Simulation summary

According to DFT (r2SCAN), Os interstitial migration in TiSi2 in No. 63 (b > c > a) has a μ(Os) at the transition state of 0 μ_B, a V_rel (saddle point) of 27.3 Å^3, a minimum Os-Si distance at the transition state of 2.27 Å and a minimum Os-Ti distance at the transition state of 2.68 Å.